SnF4(001) facet, reaction Sn* + F* + Htfac(g) → Sn(tfac)* + HF(g) (tfac = trifluoroacetylacetonate) at a top Sn atom (originally bonded to 6 F), cell area 1.65 nm² | RPBE//r2SCAN+rVV10 (remark: not checked against measurements) | reaction energy of the ligand's uptake 0.57 eV
(100) surface of β-ZrF4 with one ZrF4 unit added, reaction Zr(OH)* + F* + H2O(g) → Zr(OH)2* + HF(g) at the added Zr atom (originally bonded to 6 F), cell area 1.54 nm² | RPBE//r2SCAN+rVV10 (remark: not checked against measurements) | reaction energy of the ligand's uptake 0.31 eV
clean bixbyite Y2O3(111), reaction YCl3(CH3CN)* + CH3CN(g) → YCl3(CH3CN)2* at a top Y atom (originally bonded to 5 O), cell area 1.94 nm² | HSE06-D3(BJ)//r2SCAN+rVV10 (remark: not checked against measurements; a state may be metastable) | reaction energy of the ligand's uptake -0.43 eV
FeF3(01-12) at its fivefold site, reaction Fe* + F* + HBr(g) → FeBr* + HF(g) at a top Fe atom (originally bonded to 5 F), 1.33 nm² cell | RPBE//r2SCAN+rVV10 (remark: not checked against measurements; a state may be metastable) | reaction energy of the ligand's uptake 0.06 eV
α-Al2O3(0001) slab with a fluorinated surface holding 10.2 F per nm², reaction AlBr* + F* + HBr(g) → AlBr2* + HF(g) at a top Al atom (originally bonded to 3 F and 3 O), rebuilt surface structure, A_cell = 1.37 nm² | rev-vdW-DF2//r2SCAN+rVV10 (remark: not checked against measurements; the surface has many rebuilt forms, and lower ones may exist) | reaction energy of the ligand's uptake 0.47 eV
SrF2(111) facet, reaction Sr* + F* + HNMe2(g) → Sr(NMe2)* + HF(g) at a top Sr atom (originally bonded to 7 F), cell area 1.29 nm² | RPBE//r2SCAN+rVV10 (remark: not checked against measurements) | reaction energy of the ligand's uptake 2.64 eV
(100) surface of β-ZrF4 with one ZrF4 unit added, reaction Zr(HCOO)2* + F* + HCOOH(g) → Zr(HCOO)3* + HF(g) at the added Zr atom (originally bonded to 6 F), cell area 1.54 nm² | ωB97M-V//r2SCAN+rVV10 (remark: not checked against measurements) | reaction energy of the ligand's uptake -0.09 eV
MgF2(110) facet, reaction Mg* + F* + CF3COOH(g) → Mg(CF3COO)* + HF(g) at a top Mg atom (originally bonded to 5 F), cell area 1.58 nm² | rev-vdW-DF2//r2SCAN+rVV10 (remark: not checked against measurements) | reaction energy of the ligand's uptake -0.35 eV
Ni(111) + adatom, reaction Ni* + HCOOH(g) → Ni(HCOO)* + 0.5 H2(g) at the added Ni atom (originally bonded to 3 Ni), cell area 1.30 nm² | r2SCAN+rVV10 (remark: not checked against measurements) | reaction energy of the ligand's uptake -1.72 eV
fluorinated (-111)-oriented slab of monoclinic HfO2 with 18.3 × 10¹⁴ fluorine atoms per cm², reaction HfCl3* + F* + HCl(g) → HfCl4* + HF(g) at a top Hf atom (originally bonded to 6 F; already out on the surface, 6.3 Å from its lattice site), rebuilt surface structure, A_cell = 1.31 nm² | RPBE//r2SCAN+rVV10 (remark: not checked against measurements; a state may be metastable; includes a rearrangement of the surface; the surface has many rebuilt forms, and lower ones may exist; the surface is metastable, as it has a lower form) | reaction energy of the ligand's uptake 1.39 eV
ScF3(100) at its fivefold site, reaction Sc(SCH3)2* + F* + CH3SH(g) → Sc(SCH3)3* + HF(g) at a top Sc atom (originally bonded to 5 F), 1.62 nm² cell | RPBE//r2SCAN+rVV10 (remark: not checked against measurements; a state may be metastable; includes a rearrangement of the surface) | reaction energy of the ligand's uptake 1.54 eV
clean bixbyite In2O3(111), reaction InCl3* + PMe3(g) → InCl3(PMe3)* at a top In atom (originally bonded to 5 O), cell area 1.78 nm² | ωB97M-V//r2SCAN+rVV10 (remark: not checked against measurements; a state may be metastable; the last uptake includes an O atom's return to its site) | reaction energy of the ligand's uptake -1.01 eV
CuCl2(001) facet, reaction Cu* + Cl* + NH3(g) → Cu(NH2)* + HCl(g) at a top Cu atom (originally bonded to 4 Cl), cell area 1.67 nm² | HSE06-D3(BJ)//r2SCAN+rVV10 (remark: not checked against measurements; a lower magnetic state may exist) | reaction energy of the ligand's uptake 0.59 eV
(10-14) surface of CoCl2 with one extra CoCl2 unit, reaction Co* + Cl* + CH3OH(g) → Co(OCH3)* + HCl(g) at the added Co atom (originally bonded to 4 Cl), cell area 1.49 nm² | r2SCAN+rVV10 (remark: not checked against measurements) | reaction energy of the ligand's uptake 0.17 eV
MgCl2(10-14) facet, reaction Mg(tfac)* + Cl* + Htfac(g) → Mg(tfac)2* + HCl(g) (tfac = trifluoroacetylacetonate) at a top Mg atom (originally bonded to 5 Cl), cell area 1.56 nm² | HSE06-D3(BJ)//r2SCAN+rVV10 (remark: not checked against measurements) | reaction energy of the ligand's uptake -0.04 eV
amorphous HfOF2, reaction Hf(NMe2)2* + F* + Ga(NMe2)3(g) → Hf(NMe2)3* + GaF(NMe2)2(g) at a top Hf atom (originally bonded to 6 F), 1.39 nm² cell | RPBE//r2SCAN+rVV10 (remark: not checked against measurements; one site of one small amorphous model) | reaction energy of the ligand's uptake 1.44 eV
fluorinated rutile SnO2(110) (9.3 F/nm²), reaction Sn(C2H5)* + F* + Zn(C2H5)2(g) → Sn(C2H5)2* + ZnF(C2H5)(g) at a top Sn atom (originally bonded to 5 O and 1 F), cell area 1.29 nm² | RPBE//r2SCAN+rVV10 (remark: not checked against measurements; a state may be metastable; sensitive to the slab's thickness) | reaction energy of the ligand's uptake 0.90 eV
(10-14) surface of NiCl2 with one extra NiCl2 unit, reaction NiH* + Cl* + H2(g) → NiH2* + HCl(g) at the added Ni atom (originally bonded to 4 Cl), cell area 1.44 nm² | RPBE//r2SCAN+rVV10 (remark: not checked against measurements; a state may be metastable; another spin state is close in energy) | reaction energy of the ligand's uptake 1.45 eV
YF3(010) with one added YF3 unit, reaction Y(CH3)2* + F* + CH4(g) → Y(CH3)3* + HF(g) at the added Y atom (originally bonded to 6 F), 1.66 nm² cell | RPBE//r2SCAN+rVV10 (remark: not checked against measurements) | reaction energy of the ligand's uptake 3.27 eV
bare hexagonal La2O3(0001), reaction La(tfac)2* + Htfac(g) → La(tfac)3* + H* (on O) (tfac = trifluoroacetylacetonate) at a top La atom (originally bonded to 6 O), 1.20 nm² cell | rev-vdW-DF2//r2SCAN+rVV10 (remark: not checked against measurements; crowded by its periodic images) | reaction energy of the ligand's uptake -1.64 eV
Co(0001) with an adatom, reaction Co(hfac)* + Hhfac(g) → Co(hfac)2* + 0.5 H2(g) at the added Co atom (originally bonded to 3 Co), 1.31 nm² cell | rev-vdW-DF2//r2SCAN+rVV10 (remark: not checked against measurements; a state may be metastable; crowded by its periodic images) | reaction energy of the ligand's uptake -2.00 eV
HfF4(-111) facet, reaction Hf* + F* + H(Me2amd)(g) → Hf(Me2amd)* + HF(g) (Me2amd = N,N'-dimethylacetamidinate) at a top Hf atom (originally bonded to 6 F), cell area 1.78 nm² | RPBE//r2SCAN+rVV10 (remark: not checked against measurements) | reaction energy of the ligand's uptake 0.35 eV
α-AlF3 (11-20), reaction Al* + F* + SiBr4(g) → AlBr* + SiFBr3(g) at a top Al atom (originally bonded to 5 F), cell area 1.39 nm² | rev-vdW-DF2//r2SCAN+rVV10 (remark: not checked against measurements) | reaction energy of the ligand's uptake -0.19 eV
CuCl(110) facet, reaction Cu* + pyridine(g) → Cu(py)* (py = pyridine) at a top Cu atom (originally bonded to 3 Cl), cell area 1.60 nm² | RPBE//r2SCAN+rVV10 (remark: not checked against measurements; the whole slab distorted, so it may not be the real surface) | reaction energy of the ligand's uptake -0.03 eV